With GGA-PBEsol, we obtain for a (110)-cut slab of Pt1 Sc2 Zn1 (roughly 9 Å in thickness, outermost Sc sites occupied by Ta) a theoretical bandgap energy of 0.00 eV.

With GGA-PBE, we obtain for a Sb4 Se3 Te3(010) slab (C2/m) (t_film = 4.2 Å) a CBM depth below vacuum of 3.62 eV.

Calculations on BaSrCd2 (Fm-3m) with PBE+D3 yield a ΔEf of -0.31 eV atom⁻¹.

Calculations on Cd1 Mg1 (Amm2) with r²SCAN (remark: doubtful: the cell and its end members may not have kept one structure) yield a mixing energy relative to Cd and Mg in the P63/mmc structure of -81.71 meV/atom.

Calculations on O4 Ti1 V1 (Cmcm) with LDA yield a density of states within about 0.4 eV of the Fermi energy of 0.498 states/eV per atom and a maximum local spin moment of 0.000 μB.

Calculations on the Cl_F defect (6-fold site) in CsAgF3 perovskite (with 4.17% chlorine) with GGA-PBE yield a lattice parameter a of 6.621 Å, a c-axis lattice parameter of 8.870 Å, an avg. dopant–NN distance (2 neighbors) of 2.382 Å and a volume change per atom of 3.513 %.

With GGA-PBE, we obtain for an ultrathin sheet of Al5 Ga1 S2 Se4 an enthalpy of mixing from the two-dimensional end members Ga3Se2S and Al3Se2S of the same structure type of 1.693 meV/atom.

Calculations on an α-CsCl(110) slab (Pm-3m) (t_film = 17.3 Å) with GGA-PBEsol yield an average nearest-neighbor distance of 3.493 Å, a slab thickness between the outermost nuclei of 14.32 Å and a minimum distance between any two atoms of 3.474 Å.